Calculated properties

With PBEsol on HSE06 geometries, we obtain for an O vacancy next to a Ta-on-Hf substitution (VO–TaHf) in HZO (space group Pc) (polar orthorhombic phase, Hf and Zr in alternate (001) planes, charge 0, spin 1/2, on the O site with 2 Hf and 2 Zr at a mean 2.19 Å, about C1 symmetry, nucleus: O with 1 Hf at 2.14 Å, 2 Zr at 2.15 to 2.21 Å and 1 Ta at 2.18 Å, 2.18 Å from the atom with the most spin) a ¹⁷O Fermi contact term of 1.34 MHz, a ¹⁷O dipolar hyperfine coupling T (A∥ = a_iso + 2T) of -2.73 MHz, an oxygen-17 quadrupole coupling constant (QCC) of -2.22 MHz and a site spin magnetisation (Voronoi-cell integration) of 0.037 electrons.

With RPBE-D3//r2SCAN+rVV10, we obtain for InMe3 adsorbed on fluorinated rutile GeO2(110), with 5.6 terminal F and 5.6 bridging F per nm² (coverage 0.93 per nm², reacted: split into InC2H6 (on F) and CH3F (with F from the surface, unbound), 1 In-C bond opened) (remark: not checked against measurements; depends on the slab's thickness; other products may be lower) a reactive chemisorption energy, gas-phase reference (negative = exothermic) of -2.06 eV.

Calculations on a Zn-on-Al substitution next to a Hf-on-Al substitution (ZnAl–HfAl) in aluminum nitride (charge -1, spin 1/2, about Cs symmetry, nucleus: N with 3 Al at 1.87 to 1.89 Å and 1 Hf at 2.13 Å, 2.13 Å from the atom with the most spin) with DD-PBE0 on HSE06 geometries yield a ¹⁴N quadrupole coupling constant e²qQ/h of 0.59 MHz and a site spin magnetisation (Voronoi-cell integration) of 0.052 electrons.

With r²SCAN, we obtain for interstitial C (Cᵢ) diffusion in zirconium diboride (space group P6/mmm) (on the way C takes a site of B and pushes that atom out, at the highest saddle for diffusion in three dimensions, C next to 2 B and 2 Zr) a q_Bader(C) of -1.75 e and a carbon atomic volume V from Bader partitioning of 9.4 Å^3.

Calculations on a Si atom (in C5H16NSi2; bonded to N and 3 C) of reacted SiMe3(NHSiMe3) (split into C5H16NSi2 (on Co) and CH3 (on Co)) on bare Co(0001) (coverage 0.68 per nm²) with RPBE ΔSCF on r2SCAN+rVV10 geometries (remark: its lab check passed, but had no case like this; other products may be lower) yield a Si 2p3/2 core-level binding energy relative to EF (calibrated against one experimental peak) of 100.68 eV.

Calculations on an O atom (bonded to 2 In and 2 Zn; 2.79 Å from the defect) at an O vacancy with two H 4.3 Å away (charge 0; as two H on metals; the missing O was bonded to 4 In; the metals nearest to the vacant site are In at 2.2 Å, In at 2.7 Å, In at 2.7 Å, In at 2.9 Å and Zn at 3.0 Å) in amorphous In-Zn mixed oxide with a molar In-to-Zn ratio of 1:2 with r²SCAN (remark: not checked against measurements; a learned potential made the glass; includes a lasting rearrangement of the glass; with the core hole its sign may differ) yield an initial-state O 1s core-level binding energy shift relative to the O average in the defect-free film of 0.22 eV and a change in the atom's initial-state O 1s binding energy on introducing the defect of -0.02 eV.

Calculations on the gas-phase ligand exchange between Al(N(CH₃)₂)3 and Si₂H₆ yielding Al(N(CH₃)₂)2(SiH₃) and SiH₃N(CH₃)₂ with ωB97X-D3(BJ) yield a length of the first reactant's aluminum–nitrogen bond undergoing reaction of 1.78 Å, an Al-N Mayer BO (reacting bond, reactant 1) of 1.11, a Hirshfeld partial charge on the Al atom of the first reactant of 0.58 e, a d(Si–Si) of the reacting bond in the second reactant of 2.33 Å, a Mayer bond order of the reactive silicon–silicon bond in reactant 2 of 0.95 and a reaction-site Si charge in the second reactant from Hirshfeld population analysis of 0.2 e.

Calculations on a C atom (bonded to 3 H and C; one of 4 alike) of intact adsorbed Hf(NEtMe)4 on pristine molybdenum (110) substrate (coverage 0.65 per nm²) with r2SCAN on r2SCAN+rVV10 geometries yield a Bader effective charge of carbon in the ground state of 0.00 e and an initial-state C 1s CLS range over like atoms (max − min) of 0.22 eV.

Calculations on MgZnO₂ in space group Pmc2₁ doped to 2.6×10²¹ cm⁻³ with Si on the Zn sublattice (12.5% of sites) (ordered alloy, periodic array of neutral dopants, at the undoped r2SCAN lattice, site symmetry m) with r²SCAN (remark: not checked against measurements; the host is distorted throughout the cell) yield a lattice strain along a if the cell were freed of -1.203 %, a lattice strain along b if the cell were freed of -0.643 %, a relative change in lattice parameter c on relaxing the cell of 1.400 %, a lattice strain Δa/a0 normalised by the number of dopant atoms per unit volume of -0.56 Å^3 and a calculated Eg(strained) − Eg(unstrained) for the dopant-induced lattice strain alone of -0.023 eV.

Calculations on a Ru atom (bonded to 10 C) of intact adsorbed Ru(EtCp)2 on amorphous HfO₂ with 6.7 F atoms/nm² (coverage 0.84 per nm²) with HSE06 ΔSCF on r2SCAN+rVV10 geometries (remark: not checked against measurements; one small patch, and a learned potential made the glass; the surface is metastable, as it has a lower form; less sure for a transition metal in a compound) yield a core-level Ru 3d5/2 binding-energy shift (relative to Ru bonded to 10 C in gaseous Ru(EtCp)2) of 0.22 eV.

With PBE0-D4//rev-vdW-DF2, we obtain for solid Tb(C5Me5)2(allyl) (molecular crystal, space group I-4, 4 formula units per primitive cell) (remark: the same calculation in rev-vdW-DF2 missed its lab check on differences between like compounds) a sublimation energy at 0 K without ZPE of 106.3 kJ mol⁻¹, a Δ_subH at 298 K (approximated by static Δ_subE − 2RT) of 101.3 kJ mol⁻¹ and a van der Waals (D4) contribution to the static-lattice sublimation energy of 121.3 kJ mol⁻¹.

Calculations on the reaction P(SiH3)3(g) + Cl* → P(SiH3)2* + SiH3Cl(g) (exchange with a surface group; the two bonds swap partners) at a surface Si atom on chlorine-covered Si(001) with a (2×1) reconstruction (2.36 nm² cell) with transition-state theory on HSE06-D3(BJ)//r2SCAN+rVV10 (remark: not checked against measurements) yield a log_10 r for barrier crossing from the gas phase (r in s⁻¹ per unoccupied site, p = 1 Torr, T = 400 °C) of -7.6, a log_10 r for barrier crossing from the gas phase (r in s⁻¹ per unoccupied site, p = 1 Torr, T = 600 °C) of -6.1, a log_10 r for barrier crossing from the gas phase (r in s⁻¹ per unoccupied site, p = 1 Torr, T = 800 °C) of -5.1, a log_10 r for barrier crossing from the gas phase (r in s⁻¹ per unoccupied site, p = 1 Torr, T = 1000 °C) of -4.4, a log10 surface reaction rate constant (s⁻¹, from the adsorbed state, 400 °C) of 0.5 and a log10 surface reaction rate constant (s⁻¹, from the adsorbed state, 600 °C) of 2.5.

Calculations on Ni_i in amorphous Ta₂O₅ (charge +2, Fermi level at mid-gap, mean over cells' lowest sites) with HSE06 on r2SCAN geometries (remark: not checked against measurements; a learned potential made the glass) yield a solution energy relative to an isolated Ni atom of -5.11 eV.

With r2SCAN+rVV10, we obtain for the reaction Ge-Ge + H2 → Ge-H + H-Ge of one molecule with one Ge-Ge bond in GeSe (amorphous) (at one 2.72 Å bond picked as typical, with the attacked Ge bonded to 2 Se and 1 Ge, and the leaving Ge to 2 Se and 2 Ge at angles of 114°, 115° and 127° to the bond, with the molecule beside it, before it reacts) (remark: a learned potential made the glass) an attacked-Ge Bader charge of 0.58 e, an AIM charge on the departing germanium atom of 0.45 e, a partial charge (Bader) on the attacking H of the molecule of -0.06 e and a Bader effective charge of the H atom that undergoes transfer of 0.03 e.

Calculations on the reaction Hf(CH3)2Cp2(g) + SiH3N(CH3)2(g) → HfSi(s) + 2 CpH(g) + HN(CH3)2(g) + 1/2 C2H4(g) + CH4(g) with RPBE//rev-vdW-DF2 (remark: this method missed its lab check, putting depositions too far uphill) yield a reaction energy from total electronic energies of 0.03 eV, a Gibbs reaction energy at 200 °C, all gases at 1 bar each of -1.47 eV, a Gibbs reaction energy at 300 °C, all gases at 1 bar each of -1.81 eV and a Gibbs reaction energy at 400 °C, all gases at 1 bar each of -2.13 eV.

Calculations on the surface reaction Al(CH₃)F₂_ads → AlF₂_ads + CH₃_ads on NiAl(100), Al termination with harmonic transition-state theory on optB88-vdW//rev-vdW-DF2 (remark: the same calculation in rev-vdW-DF2 missed its lab check on barriers) yield a log10 of the forward rate constant in s⁻¹ at 200 °C of 5.8, a log10 of the forward rate constant in s⁻¹ at 300 °C of 7.0, a log10 of the forward rate constant in s⁻¹ at 400 °C of 7.7, a log10(k_rev/s⁻¹) at 300 °C, per site at unit coverages of 7.8 and a log10 γ at 300 °C, γ = reaction probability per gas-surface collision of 0.0.

Calculations on diffusion of the pair of substitutional Ni and a vacancy on Cu sites along the (211) twin boundary in θ-CuAl2 with GGA-PBEsol (remark: not checked against measurements; a path might leave an antisite behind; may depend on the cell's width; a lower path may exist) yield an energy barrier to migration along [011̄] of 2.02 eV, an Em in the plane, perpendicular to [011̄] of 2.02 eV, a lowest-direction migration energy relative to bulk of 0.51 eV and a migration barrier in the easiest direction minus the bulk's, plus the segregation energy of 0.03 eV.

With HSE, we obtain for a W-on-Al substitution (WAl) in alpha-alumina (net spin 2 μB at charge -1 and 1 μB at charge -2) (remark: one charge is never the lowest (negative U); a lower state was found) a ΔQ (-1/-2) of 5.67 amu^½ Å and a ΔR_max between charge states -1 and -2 of 0.54 Å.

Calculations on a single Sr impurity in hydrogenated a-SiC with 42% H (mean over cells' lowest sites) with r2SCAN+rVV10 on r2SCAN geometries (remark: not checked against measurements; the glass is a bond-switching model; a charge between them is left out, as it didn't stay on the guest) yield a transition level (2+/0) above Ev of 0.95 eV.

Calculations on substitutional Sb on the As site at the Ga-core 30° Shockley partial in gallium arsenide (space group F4̄3m) (Burgers vector 1/6⟨112⟩, line along ⟨110⟩, glide plane (111), core structure: glide set, with its core atoms paired along the line, one defect per 16.0 Å of line) with r²SCAN yield a nearest-neighbor distance of Sb at the dislocation core, charge state 0 of 2.57 Å, a Löwdin charge on Sb at the dislocation core in charge state 0 of 0.21 e, a lowest-energy site to core center distance (q = 0) of 3.5 Å and a percentage excess in Voronoi volume, in the pristine core, at its preferred site in charge state 0 of 4.4 %.

With optB86b-vdW on r2SCAN geometries, we obtain for Os on B's site in TiB2 (space group P6/mmm) (rich limits set by the pure elements or spontaneous vacancies, ignoring other compounds) (remark: not checked against measurements; may not be converged with the cell's size) a heat of solution of bulk osmium at the Ti-rich limit of 6.52 eV and a heat of solution of bulk osmium at the B-rich limit of 8.17 eV.

Calculations on an O atom (bonded to 3 Ga and 1 Zn; 2.95 Å from the defect) at an O vacancy (charge 0; the missing O was bonded to 2 Ga; nearest metals Ga at 1.7 Å, Ga at 1.7 Å, Zn at 2.7 Å, Ga at 2.9 Å and Zn at 3.1 Å) in amorphous In-Ga-Zn-O (In:Ga:Zn = 1:4:1) with r²SCAN (remark: such values missed their lab check; a learned potential made the glass; the sign means little, as η is near 1) yield a ¹⁷O quadrupole coupling constant (C_Q) of 1.74 MHz and an EFG asymmetry parameter η of 0.91.

Calculations on the band of the symmetric C-H stretch of CH3 bonded to Si (the higher in wavenumber of 2 such; one mode per cell) at the reacting site after the step O-H* + O-SiMe2(NMe2)* → (O)2SiMe2* + HNMe2 (earlier: SiMe2(NMe2)2 binds at O-H and loses NMe2 as HNMe2) on amorphous InGaZnO₄ surface with 6.9 OH groups per nm² (1.2 nm² cell) with GGA-PBEsol (remark: not checked against measurements; one small patch, and a learned potential made the glass; the product may have lower forms) yield an infrared intensity I⊥ (per cell, field perpendicular to the surface plane) of 2.4 km/mol.

Calculations on the transition state of the gas-phase ligand exchange Ni(acac)2 + SiH2I2 → Ni(acac)I + SiH2IOC(CH3)(CHC(CH3)(O)) (triplet path; acac: acetylacetonate) with ωB97X-D3(BJ) yield a d(Si–O) of the forming bond of 1.91 Å and a Mayer bond order (MBO) of the Si–O bond being formed of 0.51.

With r²SCAN, we obtain for a W-on-Ba substitution (WBa) in rhombohedral barium titanate (space group R3m) (remark: the spin is unsure) a no. of unpaired electrons for defect charge +4 of 0.0, a no. of unpaired electrons for defect charge +3 of 1, a no. of unpaired electrons for defect charge +2 of 0.0 and a W site-projected magnetic moment inside the PAW augmentation sphere, defect charge +3 of 0.81 μB.

With r2SCAN on HSE06 geometries, we obtain for a Mn-on-Ga substitution (MnGa) in gallium nitride (charge +1, spin 3/2, about Cs symmetry) an integrated spin density summed over all Ga sites of 0.12 electrons, an integrated spin density summed over all Mn sites of 2.90 electrons and an integrated spin density summed over all N sites of -0.02 electrons.

Calculations on a B-on-C substitution (BC) in zinc-blende silicon carbide (net spin 2 μB at charge +1 and 1 μB at charge 0) with HISS (remark: such values missed their lab check) yield a relaxation energy in charge state +1, from the equilibrium geometry of charge state 0 of 0.40 eV, a Huang–Rhys factor S for relaxation in charge state +1 from the geometry of charge state 0 of 6.1, a ħω_eff, charge state q = +1, along the +1/0 configuration coordinate of 59 meV, a relaxation energy in charge state 0, from the equilibrium geometry of charge state +1 of 0.51 eV, a Huang–Rhys factor S for relaxation in charge state 0 from the geometry of charge state +1 of 6.8 and a ħω_eff, charge state q = 0, along the +1/0 configuration coordinate of 70 meV.

With RPBE//r2SCAN+rVV10, we obtain for the ligand transfer F* + BCl3 → Cl* + BFCl2, which hands Cl to a top Ga atom (originally bonded to 5 F; already with 1 Cl in place of as many F) on GaF₃(011̄2), fivefold site (2.01 nm² cell) (remark: not checked against measurements; other bonds change too) a reaction energy to the adsorbed products, referenced to the separated reactants, excluding desorption of 0.05 eV.

With G0W0@ωB97X-D3(BJ)//ωB97X-D3(BJ), we obtain for gaseous C2F5 (name: pentafluoroethyl radical) (remark: not checked against measurements) a binding energy of the occupied level numbered 13 from the HOMO, degenerate sets counted once of 21.6 eV, a binding energy of the occupied level numbered 14 from the HOMO, degenerate sets counted once of 23.4 eV, a binding energy of the occupied level numbered 15 from the HOMO, degenerate sets counted once of 25.9 eV, a binding energy of the occupied level numbered 16 from the HOMO, degenerate sets counted once of 26.4 eV, a binding energy of the occupied level numbered 17 from the HOMO, degenerate sets counted once of 39.0 eV and a binding energy of the occupied level numbered 18 from the HOMO, degenerate sets counted once of 39.7 eV.

Calculations on an O atom (bonded to 2 In and 2 Ga; 3.87 Å from the defect) at an O vacancy holding two H (charge 0; as two H on metals; the missing O was bonded to 3 In and 1 Ga; nearest metals In at 1.9 Å, In at 2.1 Å, Ga at 2.4 Å, In at 2.5 Å and In at 3.9 Å) in amorphous In-Ga oxide (In:Ga = 1:1) with LAK on r2SCAN geometries (remark: such values missed their lab check; a learned potential made the glass; the sign means little, as η is near 1) yield a ¹⁷O quadrupole coupling constant (C_Q) of -2.05 MHz.

Calculations on the reaction Ru(C6H6)(tmm)* → Ru(C6H6)* + tmm* on Ru(0001) precovered with 3.1 tmm per nm² (1.59 nm² cell, tmm: trimethylenemethane) with RPBE//rev-vdW-DF2 (remark: only an estimate, as no saddle converged; the reactant is unbound in this method, so this means little) yield a forward activation barrier from the adsorbed reactant of 7.44 eV.

Calculations on the band of the skeletal bend at C bonded to O and Ru (mixed with the skeletal bend at Ru bonded to seven C and O; skeletal bend at CH bonded to two C and Ru; the highest in wavenumber of 3 such; 2 modes per cell) at the reacting site before the step O-Ru(C5H5)(CO)2* + H2O → O-Ru(OH)(CO)2* + CpH (earlier: RuCpEt(CO)2 binds at O-H and loses Et as C2H6) on SiO₂(101) (α-cristobalite, 4.9 single silanols/nm²) (1.6 nm² cell) with GGA-PBEsol (remark: such values missed their lab check in r2SCAN+rVV10) yield a mean harmonic wavenumber weighted by IR intensity of 570 1/cm.